{"formula": "bare Si(001)-(2×1) surface, biaxial strain +1.5%", "case": "reaction S (adatom) + Si (top layer) → S (top layer) + Si (adatom) (incorporation of an adatom), 2.44 nm² surface cell", "xc": "r²SCAN+rVV10", "mean length of the S atom's bonds to the host (as an adatom) [Å]": 2.17, "mean length of the S atom's bonds to the host (in the top layer) [Å]": 2.36}